Simulation summary

At the r²SCAN level, the O(i) defect in trigonal Ta2C (P-3m1) (alternative low-energy configuration, O coordinated to 6 Ta and 2 C, 2.17 Å from the closest Ta site of the defect-free lattice) shows a shortest O-Ta distance of 2.18 Å and a shortest O-C distance of 2.58 Å.

According to r²SCAN, the O(i) defect in hexagonal Ta5N6 (P63/mcm) (ground-state configuration, O adjacent to 3 Ta and 4 N) (remark: the real crystal is probably full of vacancies, unlike this ideal one) has a shortest O-Ta distance of 1.99 Å, a shortest O-N distance of 2.13 Å and a distance of O from the nearest ideal N site of 1.74 Å.